Calculated properties

At the DFT-PBEsol level, alpha-NbPd3 shows a DOS near EF (about ±0.2 eV) of 0.463 states/eV per atom and a mean carrier speed at the Fermi energy of 4.582 10⁵ m/s.